First-principles data

CrZrCN (R3m)
functional: PET-OMat-S (machine-learned potential)
remark: not the ground state
lowest q = 0 optical phonon frequency ν_opt (minus sign if imaginary): 150.7 1/cm

KLiAl2Si2 (P4mm)
functional: MACE-MPA-0 (machine-learned potential)
lowest q = 0 optical phonon frequency ν_opt (minus sign if imaginary): 84.39 1/cm